1. In3Se2S2 (R-3m, No. 166): r²SCAN+rVV10 net transport spin polarization along the majority-spin direction 0.00 %, rms electron velocity at the Fermi level 8.64 10⁵ m/s, min. plasma freq. over all directions 1.13 eV, ρλ product 37.0 10⁻¹⁶ Ω m², ρλ along the best axis 25.7 10⁻¹⁶ Ω m², resistivity–mean free path product along the least favorable axis 302.6 10⁻¹⁶ Ω m²
2. 3R-calcium digermanide (R-3m, No. 166): r²SCAN net transport spin polarization along the majority-spin direction 0.00 %, min. plasma freq. over all directions 1.62 eV, ω_p (maximum over directions) 2.30 eV, ρλ product 74.3 10⁻¹⁶ Ω m², ρλ along the best axis 58.6 10⁻¹⁶ Ω m², resistivity–mean free path product along the least favorable axis 85.9 10⁻¹⁶ Ω m²
3. cadmium oxide (Pm-3m, No. 221): r²SCAN net transport spin polarization along the majority-spin direction 0.00 %, min. plasma freq. over all directions 1.11 eV, ω_p (maximum over directions) 1.11 eV, ρλ product 218.5 10⁻¹⁶ Ω m², ρλ along the best axis 218.5 10⁻¹⁶ Ω m², resistivity–mean free path product along the least favorable axis 218.5 10⁻¹⁶ Ω m²
4. BaPdGe (barium palladium germanide) (P2_13, No. 198): r²SCAN net transport spin polarization along the majority-spin direction 0.00 %, min. plasma freq. over all directions 2.15 eV, ω_p (maximum over directions) 2.15 eV, ρλ product 49.3 10⁻¹⁶ Ω m², ρλ along the best axis 49.3 10⁻¹⁶ Ω m², resistivity–mean free path product along the least favorable axis 49.3 10⁻¹⁶ Ω m²
5. Ir2Si3 (iridium silicide) (P6_3/mmc, No. 194): r²SCAN net transport spin polarization along the majority-spin direction 0.00 %, min. plasma freq. over all directions 4.34 eV, ω_p (maximum over directions) 6.48 eV, ρλ product 12.3 10⁻¹⁶ Ω m², ρλ along the best axis 10.2 10⁻¹⁶ Ω m², resistivity–mean free path product along the least favorable axis 21.4 10⁻¹⁶ Ω m²
6. Ni6SbTe2 (I4mm, No. 107): r²SCAN+rVV10 net transport spin polarization along the majority-spin direction 0.00 %, rms electron velocity at the Fermi level 3.58 10⁵ m/s, min. plasma freq. over all directions 1.75 eV, ρλ product 13.3 10⁻¹⁶ Ω m², ρλ along the best axis 9.7 10⁻¹⁶ Ω m², resistivity–mean free path product along the least favorable axis 53.1 10⁻¹⁶ Ω m²
7. BaIn (Cmcm): r²SCAN+rVV10 net transport spin polarization along the majority-spin direction 0.00 %, rms electron velocity at the Fermi level 4.46 10⁵ m/s, min. plasma freq. over all directions 1.89 eV, ρλ product 61.0 10⁻¹⁶ Ω m², ρλ along the best axis 57.1 10⁻¹⁶ Ω m², resistivity–mean free path product along the least favorable axis 68.2 10⁻¹⁶ Ω m²
8. Bi2O2(BO3) (Cmc21): r²SCAN+rVV10 net transport spin polarization along the majority-spin direction 0.00 %, rms electron velocity at the Fermi level 3.06 10⁵ m/s, min. plasma freq. over all directions 1.29 eV, ρλ product 30.5 10⁻¹⁶ Ω m², ρλ along the best axis 15.3 10⁻¹⁶ Ω m², resistivity–mean free path product along the least favorable axis 90.4 10⁻¹⁶ Ω m²
9. Ca2PdCu (P21/m): r²SCAN net transport spin polarization along the majority-spin direction 0.00 %, min. plasma freq. over all directions 3.31 eV, ω_p (maximum over directions) 5.04 eV, ρλ product 19.4 10⁻¹⁶ Ω m², ρλ along the best axis 14.1 10⁻¹⁶ Ω m², resistivity–mean free path product along the least favorable axis 29.3 10⁻¹⁶ Ω m²
10. beta-Nb2N (P-31m): r²SCAN+rVV10 net transport spin polarization along the majority-spin direction 0.00 %, rms electron velocity at the Fermi level 4.59 10⁵ m/s, min. plasma freq. over all directions 3.58 eV, ρλ product 15.1 10⁻¹⁶ Ω m², ρλ along the best axis 11.8 10⁻¹⁶ Ω m², resistivity–mean free path product along the least favorable axis 17.6 10⁻¹⁶ Ω m²
11. V-W-Ni compound VWNi6 (P4/mmm, No. 123): r²SCAN net transport spin polarization along the majority-spin direction 0.00 %, min. plasma freq. over all directions 2.77 eV, ω_p (maximum over directions) 4.47 eV, ρλ product 11.8 10⁻¹⁶ Ω m², ρλ along the best axis 9.4 10⁻¹⁶ Ω m², resistivity–mean free path product along the least favorable axis 24.4 10⁻¹⁶ Ω m²
12. Ba-Pd-Sn compound BaPdSn (P2_1/c, No. 14): r²SCAN net transport spin polarization along the majority-spin direction 0.00 %, min. plasma freq. over all directions 1.66 eV, ω_p (maximum over directions) 2.49 eV, ρλ product 58.7 10⁻¹⁶ Ω m², ρλ along the best axis 40.5 10⁻¹⁶ Ω m², resistivity–mean free path product along the least favorable axis 78.3 10⁻¹⁶ Ω m²